Simulation summary

When a (001)-oriented surface of RbI3 (rubidium triiodide) (space group No. 62) (thickness t = 14.7 Å) is calculated with HISS (remark: doubtful: it includes the strain energy of another functional's geometry), the surface energy σ is 0.1 J m-2.